DFT results

LDA predicts that AuAg2Sn2Sb (gold silver tin antimonide) (R-3m) has a density of states within about 0.2 eV of the Fermi level of 0.511 states/eV per atom.
PBEsol predicts that the Pt-Cu-Al compound Pt2CuAl (I4/mmm) has a density of states within about 0.2 eV of the Fermi level of 0.246 states/eV per atom, a mean Fermi velocity of 9.449 10⁵ m/s, a shear modulus (Hill average) of 81.90 GPa, a Young's modulus (Hill average) of 218.7 GPa, an elastic constant C11 of 310.7 GPa and an elastic constant C12 of 170.9 GPa.
PBEsol predicts that the Pd-Pt-Sn compound PdPtSn4 (P4/mmm) has a density of states within about 0.2 eV of the Fermi level of 0.374 states/eV per atom, a Drude plasma energy (mean over directions) of 5.914 eV, a Drude plasma energy (in the basal plane) of 5.810 eV, a Drude plasma energy (along c) of 6.118 eV, a resistivity times mean free path, ρλ (mean over directions) of 13.62 10⁻¹⁶ Ω m² and a resistivity times mean free path, ρλ (in the basal plane) of 14.09 10⁻¹⁶ Ω m².
BEEF-vdW gives the Ti-Pd-Pt-In compound TiPdPtIn (F-43m) a density of states within about 0.2 eV of the Fermi level of 0.867 states/eV per atom and a mean Fermi velocity of 2.983 10⁵ m/s.
PBEsol+SOC predicts that Na2CoO2 (R-3m) has a density of states within about 0.2 eV of the Fermi level of 0.917 states/eV per atom, a largest spin moment on one atom of 2.726 μB and a largest orbital moment on one atom, in size of 0.164 μB.
LDA predicts that the Li-Ag-Cu compound Li5AgCu4 (Cmmm) has a density of states within about 0.2 eV of the Fermi level of 0.324 states/eV per atom.
HISS gives TiN (titanium nitride) (under biaxial strain of -1.2% in the (111) plane) a density of states within about 0.2 eV of the Fermi level of 0.301 states/eV per atom, a mean Fermi velocity of 9.784 10⁵ m/s, an energy relative to the unstrained cell of 5.884 meV/atom and a mean in-plane stress, positive in tension of -8.449 GPa.
vdW-DF-C09 gives LiBa2TiO6 (lithium barium titanium oxide) (Fm-3m) (using the LiBa2RuO6 cell parameters) (remark: doubtful: a missing or small moment may come from starting with too little spin, or none) a density of states within about 0.2 eV of the Fermi level of 1.316 states/eV per atom and a largest spin moment on one atom of 0.000 μB.
OFR2 predicts that CuNi2Co3 (P4/mmm) (on the lattice of PtNi2Co3) has a density of states within about 0.2 eV of the Fermi level of 0.964 states/eV per atom, a spin polarisation near the Fermi level of -68.38 % and a largest spin moment on one atom of 1.851 μB.
TM gives the V-Fe compound V3Fe (Pm-3n) (under biaxial strain of -1.5% in the (001) plane) a density of states within about 0.2 eV of the Fermi level of 0.788 states/eV per atom, an energy relative to the unstrained cell of 7.805 meV/atom and a mean in-plane stress, positive in tension of -7.234 GPa.
HSE06 predicts that SnNi3Ge2 (tin nickel germanide) (P6/mmm) has a density of states within about 0.2 eV of the Fermi level of 0.428 states/eV per atom.
MS-B86bl predicts that ZnAl5 (P-1) (remark: doubtful: the cells may differ in a second way, such as a distortion that only some of them made, so their differences needn't come from the stated change) has a density of states within about 0.2 eV of the Fermi level of 0.360 states/eV per atom.
HSE06 predicts that the La-Ir-Al compound LaIr2Al2 (I4/mmm) (using the LaIr2Ga2 cell parameters) has a density of states within about 0.2 eV of the Fermi level of 0.428 states/eV per atom.
optPBE-vdW gives La2PdCuGe2 (P-6m2) (at 6 GPa) a density of states within about 0.2 eV of the Fermi level of 0.746 states/eV per atom.
HSEsol predicts that the Ta-Fe-Pt-Pd compound TaFePtPd (I-4m2) has a density of states within about 0.2 eV of the Fermi level of 0.364 states/eV per atom, a spin polarisation near the Fermi level of -25.08 % and a largest spin moment on one atom of 2.868 μB.
r2SCAN gives NbPtAl2 (P4/mmm) (-1.5% uniaxial strain along [001]) a density of states within about 0.2 eV of the Fermi level of 0.461 states/eV per atom, a mean Fermi velocity of 4.575 10⁵ m/s, an energy relative to the unstrained cell of 0.027 meV/atom and a uniaxial stress, positive in tension of -0.070 GPa.